Computed values

crystal & space group & system & functional & remark & result \\
\hline
CuO(dmap) adsorbed on Cu(111) & - & dmap: 1-dimethylamino-2-propoxide & rev-vdW-DF2 & this method missed its lab check & formation energy (against Cu(s), CH4(g), H2O(g), NH3(g) and H2(g)) 4.65 eV \\
CH3N(C)CH2CNCH adsorbed on Ni(111) & - & - & rev-vdW-DF2 & this method missed its lab check & formation energy (against CH4(g), NH3(g) and H2(g)) 6.40 eV \\
an O vacancy near the interface of Al2O3 on Si(001) & - & 6.7 Å into the amorphous Al2O3 from interface 1, the upper (001) face of Si against Al2O3, at a site bonded to 3 Al, Fermi level at the VBM of Si, against O2 molecules & HISS & one site in one model; includes a wider rearrangement of the stack; not converged with the cell's size; a lower structure may be missing; not checked against measurements & formation energy (charge +2) 4.48 eV \\
Ti(CH3CH(CH3)O)3(CH3C(CH3)O) adsorbed on Al-terminated Al3Ti(110) & - & - & rev-vdW-DF2 & this method missed its lab check & formation energy (against Ti(s), CH4(g), H2O(g) and H2(g)) 1.72 eV \\
SiCH2CHCH2 adsorbed on Si-terminated CoSi2(111) & - & - & RPBE//rev-vdW-DF2 & the same calculation in rev-vdW-DF2 missed its lab check & formation energy (against CH4(g), SiH4(g) and H2(g)) 2.85 eV \\
one N atom replacing one O atom in amorphous In-Ga oxide (In:Ga atomic ratio 3:1) & - & n-type limit (E$_{F}$ at the CBM), ½N$_{2}$ and ½O$_{2}$ reservoirs, O site with pre-defect bonds to In of 2.15, 2.16, 2.17 and 2.21 Å & r²SCAN & a learned potential made the glass; not checked against measurements, and a related check on crystals missed; one site in one model; includes a lasting rearrangement of the glass & formation energy (charge +1) 5.92 eV \\
Mo(N(CH3)2) adsorbed on Si-terminated hexagonal MoSi2(10-11) & - & - & r²SCAN+rVV10//rev-vdW-DF2 & the same calculation in rev-vdW-DF2 missed its lab check & formation energy (against Mo(s), CH4(g), NH3(g) and H2(g)) 1.48 eV \\
HfCp2 adsorbed on Si-terminated HfSi(210) (axes b < c < a) & - & - & r²SCAN+rVV10//rev-vdW-DF2 & the same calculation in rev-vdW-DF2 missed its lab check & formation energy (against Hf(s), CH4(g) and H2(g)) 10.31 eV \\
cubic wolfram & Im$\bar{3}$m & vacancy (VW) & RPBE & the same calculation in r2SCAN missed its lab check on diffusion in compounds, but not in pure metals & formation energy 3.22 eV \\
adsorbed CH$_{3}$N(C)CH$_{3}$ on Co(0001) & - & - & optB88-vdW//rev-vdW-DF2 & the same calculation in rev-vdW-DF2 missed its lab check & formation energy (against CH4(g), NH3(g) and H2(g)) 2.35 eV \\
one F atom replacing one O atom in amorphous In-Zn oxide (In:Zn atomic ratio 1:2) & - & fourfold O site in the pristine host with Zn at 1.99 Å and In at 2.17, 2.19 and 2.35 Å, E$_{F}$ = E$_{C}$, ½F$_{2}$ and ½O$_{2}$ as references & HSE06 (relaxed in HSE06) & a learned potential made the glass; not checked against measurements; one site in one model & formation energy (charge +1) -1.43 eV; formation energy (charge -1) 1.30 eV \\
NH$_{2}$NH on Cl/Rh(111) at an Cl precoverage of 4.0 atoms/nm² & - & 1.01 nm² surface supercell & rev-vdW-DF2 & this method missed its lab check on clean surfaces & formation energy (against NH3(g) and H2(g)) 0.64 eV; change in adsorption energy from the clean surface (positive if weaker) 0.19 eV \\
atomic O adsorbed on Ru(0001) precovered with 7.9 CO per nm² & - & 1.02 nm² cell & RPBE//rev-vdW-DF2 & the same calculation in rev-vdW-DF2 missed its lab check on clean surfaces & formation energy (against H2O(g) and H2(g)) 0.68 eV; change in adsorption energy from the clean surface (positive if weaker) 0.86 eV \\
Al(N(CH$_{3}$)$_{3}$) adsorbate on RhAl(110) with mixed Al/Rh termination & - & - & optB88-vdW//rev-vdW-DF2 & the same calculation in rev-vdW-DF2 missed its lab check & formation energy (against Al(s), CH4(g), NH3(g) and H2(g)) 0.46 eV \\
CH2N adsorbed on Mo(111) & - & - & r²SCAN+rVV10//rev-vdW-DF2 & the same calculation in rev-vdW-DF2 missed its lab check & formation energy (against CH4(g), NH3(g) and H2(g)) 0.39 eV \\
O vacancy near the interface of SiO2 on Si(001) under 1.5% biaxial tension & - & in a-SiO$_{2}$ 2.7 Å from interface 1, at a site bound to 2 Si, Fermi energy at the Si valence-band edge, against the isolated O$_{2}$ molecule & HSE & one site in one model; not converged with the cell's size; not checked against measurements & formation energy (charge +2) 8.73 eV \\
adsorbed CH$_{2}$CH(CH$_{2}$)OH on Ir(111) & - & - & rev-vdW-DF2 & this method missed its lab check & formation energy (against CH4(g), H2O(g) and H2(g)) 1.74 eV \\
interstitial H near the interface of amorphous HfO2 on amorphous InGaZn4O7 & - & 0.5 Å into the amorphous InGaZn4O7 from interface 2, bonded to 1 O at charge +1, bonded to 2 Zn at charge -1, Fermi level at the VBM of amorphous InGaZn4O7, against H2 molecules & HISS & one site in one model; its depth differs with its charge; not checked against measurements & formation energy (charge -1) 3.65 eV \\
substitutional chlorine impurity (Cl_O) in amorphous In-Ga-Zn-O of composition In:Ga:Zn = 5:1:3 & - & fourfold O site in the pristine host with Zn at 2.10 Å and In at 2.10, 2.12 and 2.33 Å, E$_{F}$ = E$_{C}$, ½Cl$_{2}$ and ½O$_{2}$ as references & HSE06 (relaxed in HSE06) & a learned potential made the glass; not checked against measurements; one site in one model & formation energy (charge +1) 1.39 eV \\
interstitial H near the interface of Al2O3 on GaN(0001) & - & 1.3 Å into the GaN from interface 1, the Ga face, (0001), of GaN against Al2O3, bonded to 1 N at charge +1, bonded to 1 Ga at charge -1, Fermi level at the VBM of GaN, against H2 molecules & HISS & one site in one model; not checked against measurements & formation energy (charge +1) -1.35 eV \\
Ti(HBr)(NH$_{2}$)Br$_{3}$* on N/Ti-terminated TiN(100) & - & - & optB88-vdW//rev-vdW-DF2 & the same calculation in rev-vdW-DF2 missed its lab check; a bond is so stretched that an adsorbate may be little more than its pieces; some starts fell apart, so it may be short-lived & formation energy (against Ti(s), HBr(g), NH3(g) and H2(g)) -8.70 eV \\
O vacancy near the a-Al$_{2}$O$_{3}$/c-In$_{2}$O$_{3}$(001) (bixbyite) interface & - & 5.2 Å into the amorphous Al2O3 from interface 1, at a site bonded to 3 Al, Fermi level at the VBM of bixbyite In2O3, against O2 molecules & HISS & one site in one model; a nearby site is lower; a lower state of another sort isn't counted; not converged with the cell's size; a lower structure may be missing; not checked against measurements & formation energy (charge +2) -0.48 eV \\
interstitial O in a-InGaZnO$_{4}$ at a reduced density of 5.53 g/cm³ & - & Fermi energy at the conduction band edge, ½O$_{2}$ reference, site relaxing to an O–O peroxide dimer in the 0 charge state, with Ga at 1.87 Å and Zn at 1.95 Å on one end, two Zn at 1.96 and 2.19 Å on the other & r²SCAN & a learned potential made the glass; not checked against measurements, and a related check on crystals missed; one site in one model; includes a lasting rearrangement of the glass & formation energy (charge 0) 0.94 eV \\
near-interface oxygen vacancy in a-SiO$_{2}$/a-InGaZnO$_{4}$ & - & z = 5.6 Å into a-SiO$_{2}$ (z = 0 at interface 2), bonding neighbors: 2 Si, E$_{F}$ = 0 at the a-InGaZnO$_{4}$ VBM, O$_{2}$ molecules as chemical potential reference & HSE & one site in one model; not checked against measurements & formation energy (charge +1) 4.12 eV; formation energy (charge 0) 4.76 eV \\
one N atom replacing one O atom in amorphous In-Ga oxide (In:Ga atomic ratio 2:1) & - & O site originally coordinated by Ga (1.85 Å) and two In (2.07, 2.11 Å), E$_{F}$ at the CBM, referenced to ½N$_{2}$ and ½O$_{2}$ & HISS & a learned potential made the glass; not checked against measurements, and a related check on crystals missed; one site in one model; may include the glass's own relaxation & formation energy (charge +1) 6.60 eV; formation energy (charge -1) 3.98 eV \\
C$_{2}$H$_{5}$* on Ni/Si-terminated NiSi(111) & - & - & rev-vdW-DF2 & this method missed its lab check & formation energy (against CH4(g) and H2(g)) 0.16 eV \\
fluorine interstitial defect in amorphous In-Ga-Zn oxide of metal composition In:Ga:Zn = 4:1:1 & - & fluoride site at q = -1, bond lengths F–Zn 2.05 Å and F–In 2.19 Å, E$_{F}$ at the CBM, referenced to ½F$_{2}$ & DD-PBE0 & a learned potential made the glass; not checked against measurements; one site in one model & formation energy (charge -1) -3.10 eV \\
CH$_{2}$CHCH* on Al/Ni-terminated NiAl(110) & - & - & rev-vdW-DF2 & this method missed its lab check & formation energy (against CH4(g) and H2(g)) 3.38 eV \\
interstitial F in amorphous In-Ga-Zn oxide (In:Ga:Zn = 3:1:1) & - & at a site where it rests at charge -1 as a fluoride ion, with F bonded to In at 2.17 Å, Ga at 2.18 Å, In at 2.21 Å, Fermi level at the conduction band minimum, against ½F2 & r²SCAN & a learned potential made the glass; not checked against measurements; one site in one model & formation energy (charge -1) -2.85 eV \\
interstitial O in amorphous In-Ga-Zn oxide (In:Ga:Zn = 3:2:1) & - & at a site where it rests at charge 0 as a peroxide ion, with O bonded to Ga at 1.91 Å, In at 2.16 Å, and O bonded to Zn at 1.98 Å, Ga at 2.01 Å, Fermi level at the conduction band minimum, against ½O2 & HISS & a learned potential made the glass; not checked against measurements, and a related check on crystals missed; a single hole may be bound too weakly; one site in one model & formation energy (charge -1) 0.07 eV \\
fluorine interstitial defect in amorphous In-Ga-Zn oxide of metal composition In:Ga:Zn = 3:1:2 & - & fluoride site at q = -1, bond lengths F–Zn 1.96 Å, F–In 2.20 and 2.54 Å, Fermi level at the CBM, relative to ½F$_{2}$ & HSE06 (relaxed in HSE06) & a learned potential made the glass; not checked against measurements; one site in one model & formation energy (charge -1) -3.07 eV \\
RhCl(PF3) adsorbed on Si-terminated MnP-type RhSi(011) (axes b < a < c) & - & - & r²SCAN+rVV10//rev-vdW-DF2 & the same calculation in rev-vdW-DF2 missed its lab check & formation energy (against Rh(s), HCl(g), HF(g), PH3(g) and H2(g)) -4.19 eV \\